We ran r²SCAN+U on monoclinic thallium cobalt indium fluoride TlCoInF6 in C2/m, No. 12 and found that its valence-band separation Ev1 − Ev2 within the VBM spin channel is 0.11 eV.
We ran r2SCAN on triclinic C11H9N5S in P-1, No. 2 and found that its r2SCAN-calculated gap in the absence of spin-orbit effects is 1.77 eV.